DFT results

When Hf at the coincidence boundary between Mo (110) and TiN (001) (preferred site, area per solute 0.84 nm², surface cell ratio 12:10, relative rotation 26.2°, residual TiN strain -1.9% / -4.1%) is calculated with r2SCAN (remark: an idealized interface, with no sites tried inside the TiN), the nearest N neighbour distance from the Hf solute is 2.24 Å, the nearest Mo neighbour distance from the Hf solute is 2.64 Å, the nearest Ti neighbour distance from the Hf solute is 2.89 Å, the Bader charge of the Hf solute is 1.26 e and the V_Voronoi of the Hf solute is 17.8 Å^3.